LAK predicts that Ag4TeSe2S3 [C2/m] (remark: doubtful: the cell and its end members may not have kept one structure) has a mixing enthalpy with respect to I4/m Ag4TeSe5 and I4/m Ag4TeS5 of 9.427 meV/atom. hybrid DFT (HSE06) predicts that Ag4S4SeTe [Cm] (remark: doubtful: it includes the strain energy of another functional's geometry) has a mixing enthalpy with respect to I4/m Ag4TeSe5 and I4/m Ag4TeS5 of -0.834 meV/atom.